Cd substituting for Al in Ti3Cu4Al2 [P-3m1] (1 in 8) was studied in DFT-r2SCAN, where its a equals 4.274 Å, its unit-cell edge length c equals 7.987 Å, its average of the 14 shortest interatomic distances from the doping site equals 2.844 Å and its atomic volume change ΔΩ/Ω0 equals 0.934 %. The Br_O defect (2-fold site) in palmierite-type Sr3V2O8 (site fraction 1/16) was studied in DFT-r2SCAN (remark: doubtful: the cell's symmetry or starting geometry may have kept it from a lower structure), where its average distance from the dopant site to its nearest neighbor equals 2.341 Å. NpPt [#63] was studied in DFT-r2SCAN, where its average Fermi velocity equals 3.506 10⁵ m/s. A neutral Ga interstitial in Ga4NP2As [P3m1] (32-atom cell) was studied in DFT-r2SCAN, where its DOS within ~0.4 eV of EF equals 0.095 states/eV per atom.